Computed values

1. hexagonal rhenium in P6_3/mmc, No. 194, Zr diffusion via vacancies, Re-site substitutional–vacancy pair, vacancy also on the Re site: PBEsol on r2SCAN geometries (remark: the same calculation in r2SCAN missed its lab check on differences between solutes) E_a for diffusion, equilibrium c_v 4.63 eV, Q at fixed vacancy concentration 1.14 eV